Calculations on interstitial H near the interface between nitrided SiO$_{2}$ and the polar faces of 4H-SiC (SiO$_{2}$/C-face 4H-SiC(000-1) after nitridation, within the amorphous SiO$_{2}$ layer 0.3 Å from interface 2, q = +1: bound to 1 N, q = -1: bound to 1 C) with r²SCAN (remark: one site in one model; includes a wider rearrangement of the stack; its rebonding leaves an atom further out short of a bond; the same calculation in HSE06 missed its lab check) yield a (+1/-1) charge transition level above the VBM of 4H-SiC of 1.06 eV.